{"compound": "NaInSe2", "space_group": "R-3m", "system": "(11-20) surface, 4.0 Å film", "method": "PBEsol", "ionization potential (IP) [eV]": 5.64}